Simulation summary

At the HSE06 level, CaGaAlO4 [P1] shows an energy above the convex hull of competing phases of 33 meV/atom.
According to r²SCAN+D4, Bi<sub>4</sub>HgS<sub>2</sub>I<sub>2</sub> [C2/m] has an energy above the convex hull of competing phases of 61 meV/atom.
At the r²SCAN+D4 level, silver tricyanomethanide (AgC<sub>4</sub>N<sub>3</sub>) [P-1] shows an energy above the convex hull of competing phases of 519 meV/atom.
According to r²SCAN+rVV10, KSbS2 [P21/c] has an energy above the convex hull of competing phases of 26 meV/atom.
At the r2SCAN level, lithium zinc antimonide (LiZnSb) [F-43m] shows an energy above the convex hull of competing phases of 10 meV/atom.
At the r2SCAN level, Zr<sub>2</sub>Sn [P6<sub>3</sub>/mmc] shows an energy above the convex hull of competing phases of 30 meV/atom and a Fermi-level density of states of 0.24 per eV per atom.
According to r²SCAN+rVV10, KMnSb [Cmcm] has an energy above the convex hull of competing phases of 46 meV/atom.
At the r2SCAN level, orthorhombic lead hafnate [Pbam] shows an energy above the convex hull of competing phases of 19 meV/atom.
According to r2SCAN, SrAu<sub>3</sub>Ge [I4mm] has an energy above the convex hull of competing phases of 19 meV/atom.
According to r2SCAN, ordered Sr<sub>0.5</sub>Ca<sub>0.5</sub>PdH<sub>2</sub> [P4/mmm] has an energy above the convex hull of competing phases of 28 meV/atom.
At the r2SCAN level, Nb3In [Pm-3n] shows an energy above the convex hull of competing phases of 33 meV/atom and a Fermi-level density of states of 1.62 per eV per atom.
At the r²SCAN+rVV10 level, GaPSeS3 [P21/c] shows an energy above the convex hull of competing phases of 11 meV/atom.
At the r²SCAN+rVV10 level, Cd2GeSe4 [I-4] shows an energy above the convex hull of competing phases of -4 meV/atom.
At the r²SCAN+rVV10 level, K2Na(BF4)3 [P212121] shows an energy above the convex hull of competing phases of 43 meV/atom.
At the r2SCAN level, Li2Ag5In [I4/mmm] shows an energy above the convex hull of competing phases of 12 meV/atom and a Fermi-level density of states of 0.24 per eV per atom.
At the r²SCAN+rVV10 level, InGaS2 [P-1] shows an energy above the convex hull of competing phases of 46 meV/atom.